Calculated properties

With LDA, we obtain for a neutral Co-on-Ir antisite in IrCo3Al4 (P4/mmm) (32-atom cell) (remark: doubtful: the average over energy may be far from the value at the Fermi level itself, and can even change the other way) a density of states N(E) averaged over approximately EF ± 0.4 eV of 0.452 states/eV per atom.
With HSE06, we obtain for Pb substituting for Si (site 2 of 4) in 8H-SiC (P63mc) (3.12% Pb) an a-axis lattice constant of 3.091 angstrom, a cell length c of 20.22 angstrom, an average distance from the impurity site to the 4 nearest atoms of 2.116 angstrom and a ΔV_atom/V_atom of 1.898 %.
With PBEsol, we obtain for neutral antisite molybdenum on the hafnium sublattice in MoZr₃Hf₂N₆ (P31m, no. 157) (36-atom cell) a density of states N(E) averaged over approximately EF ± 0.4 eV of 0.387 states/eV per atom.
Calculations on Ga₁₃N₂ (R3̄m, no. 166) with r²SCAN yield a density of states N(E) averaged over approximately EF ± 0.4 eV of 0.175 states/eV per atom, a Voigt–Reuss–Hill shear modulus of 38.12 GPa, a Young's modulus (Voigt–Reuss–Hill average) of 97.88 GPa, an elastic stiffness constant C11 of 125.0 GPa, an elastic stiffness constant C12 of 45.99 GPa and an elastic stiffness constant C13 of 45.48 GPa.
With HSE06, we obtain for Pt₂NiCoZr₄ (Pm, no. 6) a mean atomic volume of 17.7 Å^3/atom.
Calculations on a selenium-on-sulfur substitution in MoSTe (P6̄m2, no. 187) (1 in 8) with r2SCAN+rVV10 yield an a-axis lattice constant of 3.355 angstrom, a cell length c of 13.38 angstrom, an average distance from the impurity site to the 3 nearest atoms of 2.566 angstrom and a ΔV_atom/V_atom of 0.894 %.
With r²SCAN, we obtain for a neutral scandium vacancy (next to 2 I and 4 S) in a sheet of ordered ScSBr₀.₅I₀.₅ (36-atom cell) (remark: doubtful) an E_vac − EF of 6.53 eV.
With PBEsol, we obtain for Zn₃Au₂Nb (P4/mmm, no. 123) an elastic stiffness constant C33 of 166.5 GPa, an elastic stiffness constant C44 of 64.32 GPa, a VRH Poisson's ratio of 0.379, an aggregate compressional wave velocity VP of 4.060 km/s, a transverse acoustic velocity vT in polycrystalline form of 1.791 km/s and a Debye temperature (elastic) of 241.9 K.
With PBEsol, we obtain for an arsenic-on-antimony substitution in TaZr₅Sb₂ (C2/c, no. 15) (1 in 8) a substitution energy of -0.36 eV.
With optPBE-vdW, we obtain for ZrLaTe₃ (C2/m, no. 12) a density of states N(E) averaged over approximately EF ± 0.4 eV of 0.554 states/eV per atom.
With HSE06, we obtain for a (11-20) film of TiV2C2 (about 7 Å thick (on the ordered crystal's own axes), with Mo for the outermost Ti) a density of states N(E) averaged over approximately EF ± 0.2 eV of 0.314 states/eV per atom, a degree of spin polarisation around EF of 15.08 % and a highest spin moment of any atom of 1.112 μB.
With MS-PBEl, we obtain for a neutral H interstitial in ScNi6P4 (P-6m2) (33-atom cell) a density of states N(E) averaged over approximately EF ± 0.4 eV of 0.455 states/eV per atom.
With LDA, we obtain for the Co₂ZrP₂(100) surface (I4/mmm, no. 139) (3.7 Å film) (remark: doubtful: it includes the strain energy of another functional's geometry) a surface energy γ of 2.37 J/m².
With HSE06, we obtain for Al₃PdLa₃Si₂ (P31m, no. 157) a density of states N(E) averaged over approximately EF ± 0.4 eV of 0.385 states/eV per atom.
With PBEsol, we obtain for a (110) slab of Zn₃Ni₂Pd (about 8 Å thick, with Pt for the outermost Ni) a computed band gap of 0.00 eV.
With GAM, we obtain for a neutral In vacancy (site 2 of 4) in In8P5As2Sb (Amm2) (32-atom cell, from the pure elements) (remark: doubtful: it includes the strain energy of another functional's geometry) an energy of formation of 1.31 eV.
Calculations on a nanosheet of CrSeI (Pmmn, no. 59) (1 layer) with r2SCAN+rVV10 yield a highest spin moment of any atom of 3.055 μB.
With HISS, we obtain for an iridium-on-ruthenium substitution in In₃RuBa (R3̄m, no. 166) (1 in 7) a density of states N(E) averaged over approximately EF ± 0.4 eV of 0.460 states/eV per atom.
Calculations on the AuBa₂Si(112̄0) surface (R3m, no. 160) (8.9 Å film) with PBEsol yield an E_vac − EF of 2.53 eV.
With HSE06, we obtain for a neutral selenium vacancy (next to 2 Mn and 2 V) in Mn₂VSe₃ (Pm, no. 6) (24-atom cell) (remark: doubtful: the moment doesn't fit the electron count, so bands are partly filled on this k-mesh) a computed largest energy gap near the Fermi level of 0.372 eV, a computed gap between the highest occupied and lowest unoccupied levels of 0.000 eV, a total spin moment per cell of 1 μB and a highest spin moment of any atom of 4.249 μB.
Calculations on the Al₃Cu₂Ag₃(112̄0) surface (R3m, no. 160) (5.7 Å film) with PBEsol yield a surface energy γ of 1.19 J/m².
Calculations on TiPtNi₃Si₃ (Cmm2, no. 35) with HSE03 (remark: doubtful: it includes the strain energy of another functional's geometry) yield a Ni₄TiSi₃–Pt₄TiSi₃ mixing energy (Cmm2 endmembers as reference) of 46.61 meV per atom.
With BEEF-vdW, we obtain for a vanadium-on-silicon substitution in thortveitite (Sc₂Si₂O₇) (1 in 8) (remark: doubtful: it includes the strain energy of another functional's geometry) a substitution energy of 1.89 eV.
With PBEsol, we obtain for a (110) slab of GaZnSc₂ (about 9 Å thick, with Au for the outermost Ga) an E_vac − EF of 3.84 eV.